DFT results

Ba2CaSe3 (P-3m1) by OFR2 => hole effective mass (harmonic mean over directions) 0.514 m₀
CCl3F3Sn (C2/m) by HSE06+D3 (remark: doubtful) => hole effective mass (harmonic mean over directions) 3.918 m₀